Computed values

optB88-vdW//rev-vdW-DF2 gives CCHCH(O)CHCHC* dissociation to CCHCHC(O)CHC* + H* at the (101̄5) surface of ruthenium (remark: not checked against measurements) a reaction energy with each species adsorbed separately of -0.68 eV.

HSE06 on r2SCAN geometries gives an In atom (bonded to 5 O; 2.84 Å from the defect) at interstitial H (charge -1; as a hydroxyl; nearest metals Zn at 2.5 Å, In at 2.6 Å, In at 2.8 Å, In at 2.9 Å and In at 2.9 Å) in amorphous In-Zn-O with In:Zn = 5:1 (remark: such values missed their lab check, which had only other elements; a learned potential made the glass; it may ionize in a larger cell; metals trap two of the electrons, and in HSE06 such forms are almost never as stable as charge +1; includes a lasting rearrangement of the glass; the sign means little, as η is near 1) a ¹¹⁵In NMR quadrupolar coupling parameter C_Q of -347 MHz.

RPBE-D3//r2SCAN+rVV10 gives CH₄ adsorbate on a clean InP(110) substrate (molecular adsorption, coverage 0.68 nm⁻²) (remark: the same calculation in r2SCAN+rVV10 missed its lab check) an energy of adsorption, negative when adsorption is favorable of -0.15 eV.

transition-state theory on RPBE//r2SCAN+rVV10 predicts that the etch step CF4(g) → CF3 (on 1 Hf and 1 O) + F (on 2 Hf) (CF4 breaking its C-F bond) on uncovered monoclinic HfO₂ (001) (1.06 nm² surface cell) (remark: not checked against measurements; the surface is metastable, as it has a lower form) has a log10 of the gas-surface reaction rate per open site in s⁻¹ at 1 Torr and 25 °C, gas phase as the initial state of -33.6, a log10 of the gas-surface reaction rate per open site in s⁻¹ at 1 Torr and 250 °C, gas phase as the initial state of -18.3 and a log10 of the gas-surface reaction rate per open site in s⁻¹ at 1 Torr and 600 °C, gas phase as the initial state of -10.0.

optB88-vdW//rev-vdW-DF2 predicts that W(CH3C(CH2)(CH3)N)((CH3)3CN) adsorbed on W(110) (remark: the same calculation in rev-vdW-DF2 missed its lab check; a ligand is bound by another atom than usual) has a formation energy w.r.t. W(s) + CH₄(g) + NH₃(g) + H₂(g) of 3.06 eV.

HSE06 on r2SCAN+rVV10 geometries gives a substrate-free Hf₀.₅Zr₀.₅O₂ film with a thickness of 6 cation layers, cut parallel to the (010) plane of the polar Pca21 crystal (P ∥ c, alternating Hf/Zr planes, ε_biaxial = +3%, clean) (remark: not checked against measurements; the k-mesh can miss a band edge) an electron affinity (EA) based on the bulk conduction band edge, averaged over the top and bottom surfaces of 3.10 eV.

HSE06 hybrid DFT gives an O vacancy in a stack of amorphous HfO2 and amorphous SiO2 between TiN(001) electrodes with 1.7 more O per nm² (2.0 Å from the electrode's outer plane at interface 2 (with the amorphous SiO₂), at a site bonded to 1 Si + 1 Ti, 8.6×10¹³ per cm²) (remark: one site in one model; not checked against measurements) an E_form (EF = electrode Fermi level, μ referenced to molecular O₂) of 5.55 eV, an O scavenging energy with the electrode interior taking up this site's O interstitially (negative = energy gain) of 7.19 eV, an energy to transfer this site's O onto an already vacant N site of the electrode (negative if energetically favourable) of 1.57 eV and a ΔE(O: this site → nearer interface), negative if favorable of 3.16 eV.

harmonic transition-state theory on r2SCAN+rVV10//rev-vdW-DF2 gives the reaction TaBr3* → TaBr2* + Br* on Al-terminated Al3Ta(110) (remark: the same calculation in rev-vdW-DF2 missed its lab check on barriers) a log10(kf/s⁻¹) at 200 °C of 9.1, a log10(kf/s⁻¹) at 300 °C of 9.7, a log10(kf/s⁻¹) at 400 °C of 10.1 and a base-10 logarithm of the per-site reverse rate constant in s⁻¹ at 300 °C and unit coverages of 9.0.

HSE06 hybrid DFT gives lanthanum aluminum germanide (LaAlGe) [I4₁md, #109] (r2SCAN-optimized geometry) (remark: its Fermi surface is small, so slight doping could change this greatly; this method found a gap on its coarse mesh, which may be false) an a-axis ρ₀λ figure of merit in the constant-mean-free-path approximation of 138 ×10⁻¹⁶ Ω m², a resistivity–mean free path product for transport along c, constant-λ approximation of 204 ×10⁻¹⁶ Ω m² and a resistivity times electron mean free path (same λ for all states, from the directional mean of the conductivity) of 155 ×10⁻¹⁶ Ω m².

scalar-relativistic MP2 predicts that an isolated neutral H–Sc atom pair (lowest-energy state found, classical scattering from the repulsive branch, as a function of c.m. collision energy) (remark: not checked against measurements) has a transport cross-section σtr at E = 100 eV of 0.809 Å², a transport cross-section σtr at E = 300 eV of 0.354 Å², a transport cross-section σtr at E = 1000 eV of 0.106 Å² and a transport cross-section σtr at E = 3000 eV of 0.0282 Å².

harmonic transition-state theory on optB88-vdW//rev-vdW-DF2 predicts that the reaction Ta(NH)F5* → Ta(HF)NF4* on N-terminated ε-TaN(10-11) (remark: the same calculation in rev-vdW-DF2 missed its lab check on barriers; a lower path, on which other bonds change too, may exist; the barrier may be far too high, as the path may not begin at the reactant's lowest pose; only an estimate, as no saddle converged) has a log10(kf/s⁻¹) at 200 °C of -8.2, a log10(kf/s⁻¹) at 300 °C of -4.4, a log10(kf/s⁻¹) at 400 °C of -1.6 and a 300 °C reverse rate constant, log10(k/s⁻¹) of 8.0.

DD-r2SCAN gives an Os dopant on a Si site in α-quartz silica [P3₂21, #154] (overall spin moment 3 μB when the defect charge is -1, 2 μB when it is -2, metastable arrangement when it is -2) (remark: such values missed their lab check) a vertical emission energy for radiative electron capture at charge state -1 of 0.26 eV, a Franck-Condon photoionization energy for electron release from charge -2 of 2.44 eV, a vertical emission energy for radiative capture of a hole by the defect in charge state -2 of 8.14 eV and a vertical optical ionization energy, hole to the valence band, initial charge state -1 of 10.32 eV.

HSE06 hybrid DFT predicts that a Hf interstitial in silicon (Si) (charge 0, spin 1, about C3v symmetry, nucleus: Si with 4 Si at 2.31 to 2.36 Å, 4.83 Å from the atom with the most spin, mean of 3 alike) (remark: the ground state is unsure; sensitive to the k-mesh; the isotropic part lacks core polarization) has an isotropic hyperfine constant a(²⁹Si) of -14.2 MHz and an axial spin-dipolar term b of the ²⁹Si A-tensor (A∥ = a_iso + 2b) of -0.42 MHz.

RPBE predicts that O diffusion along the Σ5 (210)[001] symmetric tilt grain boundary in bcc Mo (remark: the same calculation in r2SCAN missed its lab check) has an energy penalty for substitutional occupancy by O relative to its most stable state there of 0.42 eV and an energy penalty for interstitial occupancy by O relative to its most stable state there of 0.00 eV.

harmonic transition-state theory on r2SCAN+rVV10//rev-vdW-DF2 gives the reaction Co(tmeda)* → Co* + tmeda* on Co(0001) (tmeda: tetramethylethylenediamine) (remark: the same calculation in rev-vdW-DF2 missed its lab check on barriers) a log10(kf/s⁻¹) at 200 °C of -3.8, a log10(kf/s⁻¹) at 300 °C of -0.9, a log10(kf/s⁻¹) at 400 °C of 1.2 and a base-10 logarithm of the per-site reverse rate constant in s⁻¹ at 300 °C and unit coverages of 7.3.

r2SCAN on r2SCAN+rVV10 geometries gives a free-standing α-Al₂O₃(112̄0) slab (corundum, R3̄c) with 5 cation layers (bare slab, Miller indices for a 4.8 × 4.8 × 13.0 Å cell) (remark: not checked against measurements) a specific surface energy (mean of both faces) of 2.29 J m-2, an energy relative to the bulk α (corundum, R-3c) phase of 508.1 meV per cation and an absolute electrostatic potential energy difference between the vacuum regions on either side of the slab of 0.00 eV.

PBE0-D3(BJ)//ωB97X-D3(BJ) predicts that the gas-phase dissociation Ir(hfac)(CO)2 → Ir(hfac)(CO) + CO (hfac: hexafluoroacetylacetonato) (remark: not checked against measurements) has a 0 K bond dissociation energy of 3.13 eV.

r2SCAN-D4//ωB97X-D3(BJ) gives the gas-phase dissociative electron attachment e⁻ + nBuOH → CH2CH2OH⁻ + C2H5 (parent molecule: 1-butanol) (remark: not checked against measurements) a 0 K thermochemical threshold energy of 2.87 eV.

r2SCAN+rVV10 predicts that wurtzite AlN with Zn on 8.33% of the cation sites and Hf on 8.33% of the cation sites ((0001) film at -2% biaxial strain, one quasi-random Al40Zn4Hf4N48 cell) (remark: not checked against measurements) has a c-axis longitudinal acoustic velocity with piezoelectric stiffening of 9.42 km s⁻¹.

r2SCAN meta-GGA predicts that an O atom (bonded to 1 In, 2 Ga and 1 Zn at 1.84 to 2.11 Å) in In-Ga-Zn oxide (amorphous, 1:3:6 metal atomic ratio) (melt-quench model no. 3, without defects) (remark: such values missed their lab check; a learned potential made the glass) has an oxygen-17 quadrupolar coupling C_Q of 3.13 MHz and a quadrupolar asymmetry of 0.49.

r2SCAN meta-GGA gives interstitial Na in amorphous Ta₅₀Si₂₀N₃₀ (initially placed in the largest voids and relaxed, averaged over sites) (remark: a learned potential made the glass) a net Bader charge on Na at the saddle point of the lowest-barrier jump of 0.78 e, a Na Bader volume in the transition state for the lowest-barrier migration hop of 7.1 Å3, a magnetic moment of Na at the saddle point of the jump with the lowest migration barrier of 0.0 μ_B and a Na nearest-neighbor distance in the transition state of the easiest hop of 2.26 Å.

HSE06 hybrid DFT predicts that one Cl atom replacing one O atom in a-InGaZnO₄ at a reduced density of 4.75 g/cm³ (mean over sites, Fermi level at the conduction band minimum, against ½Cl₂ and ½O₂) (remark: a learned potential made the glass; not checked against measurements; some of its traps are shallow in r2SCAN, and may ionise in a larger cell) has a formation energy in charge state -1 of 1.70 eV.

r2SCAN-D4//ωB97X-D3(BJ) predicts that dissociative ionization of gas-phase SiF₂BrI by electron impact to give SiF₂Br⁺ + I + 2e⁻ (remark: not checked against measurements) has a 0 K thermochemical threshold energy of 11.67 eV.

r2SCAN meta-GGA predicts that fcc Ir Σ11 (113)[11̄0] symmetric tilt grain boundary containing F solute (one solute per 0.86 nm² of boundary area) (remark: not checked against measurements) has an E(solute at its as-cleaved free-surface site) − E(solute on a substitutional site in bulk Ir) of -4.27 eV.

optB88-vdW//rev-vdW-DF2 predicts that the reaction Rh(C2H4)2Cp(g) + 20 O3(g) → Rh(s) + 9 CO2(g) + 9/2 H2(g) + 20 O2(g) + 2 H2O(g) (remark: this method missed its lab check, putting depositions too far uphill) has a ΔE_rxn (electronic) of -68.49 eV, a ΔrG at 200 °C, pi = 1 bar for every gas of -78.33 eV, a ΔrG at 300 °C, pi = 1 bar for every gas of -80.30 eV and a ΔrG at 400 °C, pi = 1 bar for every gas of -82.23 eV.

HISS predicts that In on Zr's site in monoclinic ZrO2 [P21/c] (net spin 1 μB at charge 0 and 0 μB at charge -1) (remark: the same atoms are lower as another defect; from an extrapolated curve; such barriers missed their lab check, and real ones can be far lower) has a nonradiative electron capture barrier in the Marcus approximation, charge state 0 before capture of 2.20 eV.

binary-encounter-Bethe (BEB) theory on Hartree-Fock orbitals with an ωB97M-V threshold gives gaseous NbFCl2 (name: dichlorofluoroniobium) (remark: not checked against measurements; Hartree-Fock's electronic state may differ from DFT's) an electron-impact total ionization cross section (TICS) at 70 eV of 11.0 Å², an electron-impact total ionization cross section (TICS) at 100 eV of 10.8 Å², an electron-impact total ionization cross section (TICS) at 200 eV of 8.73 Å², an electron-impact total ionization cross section (TICS) at 500 eV of 5.22 Å² and an electron-impact total ionization cross section (TICS) at 1000 eV of 3.19 Å².

PBEsol ΔSCF on r2SCAN+rVV10 geometries predicts that a C atom (in CH3O; bonded to 3 H and O, and to La of the surface) of reacted MeOH (split into CH3O (on La) and H (on La and O)) on bare hexagonal La2O3(0001) (coverage 0.83 per nm²) (remark: not checked against measurements; other products may be lower; a little less sure, as it converged slowly) has a C 1s ΔBE vs. C bonded to 3 H and O in MeOH gas of -1.75 eV.

scalar-relativistic Hartree-Fock gives an isolated neutral S–Sr atom pair (lowest-lying state found, central collision (b = 0), energy in the centre-of-mass frame) (remark: not checked against measurements) a distance of closest approach at 1000 eV of 0.530 Å and a distance of closest approach at 3000 eV of 0.3542 Å.

r2SCAN+rVV10 predicts that the reaction Si-C + HBr → Si-Br + H-C of one molecule with one Si-C bond in SiBCN glass (H atomic fraction 8%, model stoichiometry Si₂₈B₂₄N₅₄C₈H₁₀) (one representative 1.96 Å Si–C bond, first shell of attacked Si: 3 N + 1 C, of leaving C: 1 B + 3 Si at 80°, 108° and 134° from the bond, values for the reacted structure) (remark: the glass is a bond-switching model; other bonds change too; the molecule splits at another bond first) has a partial charge of the attacked silicon from Bader analysis of 2.98 e, a Bader charge of the leaving carbon of -2.04 e, a net atomic charge of the molecule's Br from Bader analysis of -0.68 e and a Bader charge of the transferred hydrogen of -0.01 e.

scalar-relativistic Hartree-Fock predicts that an isolated pair of neutral Be and Cd atoms (lowest electronic state found, head-on collision, by centre-of-mass energy) (remark: not checked against measurements) has a distance of closest approach at 1000 eV of 0.3633 Å and a distance of closest approach at 3000 eV of 0.2259 Å.

HSE06 hybrid DFT predicts that a missing In atom next to a Zn dopant on an In site in c-indium oxide (charge -1, spin 1/2, on the In site with 6 O at a mean 2.18 Å and the In site with 6 O at a mean 2.19 Å, about C1 symmetry, nucleus: In with 5 O at 2.09 to 2.20 Å, 3.36 Å from the atom with the most spin) (remark: the isotropic part lacks core polarization) has a smallest-magnitude principal component of the indium-115 hyperfine interaction of -27.4 MHz, an A(¹¹⁵In) principal value (second largest in magnitude) of -31.6 MHz and a largest-magnitude principal value of the ¹¹⁵In hyperfine tensor of -32.7 MHz.